Simulation summary

Formula & Case & Theory & Remark & ΔE$_{vac}$ vs. the unmodified surface (referenced to the potential deep in the slab) [eV] \\
\hline
initially bare Si(100), with buckled dimers (p(2×2)), after adsorbing 0.8 S per nm² & 1.18 nm² cell & rev-vdW-DF2//r2SCAN+rVV10 & r2SCAN+rVV10 missed its lab check on level shifts & 0.07 \\
clean rutile GeO$_2$(110) surface after O → 2 Cl exchange at 5.6 O sites per nm² & lateral cell area of 1.07 nm² & rev-vdW-DF2//r2SCAN+rVV10 & a rebuilt layer, which a real surface needn't reach; sensitive to the slab's thickness & -0.71 \\
(001) surface of monoclinic WO$_3$, bare at first, after ligand exchange of 1.8 O per nm² at a ratio of 2 F per O & lateral cell area of 1.08 nm² & r2SCAN+rVV10 & - & 0.68 \\
β-phase Si$_3$N$_4$(10$\bar{1}$0) with 4.5 nm⁻² NH$_2$ and 4.5 nm⁻² NH, with 1.5 nm⁻² NH$_2$ exchanged for Cl & lateral cell area of 1.32 nm² & HSE06//r2SCAN+rVV10 & - & 0.61 \\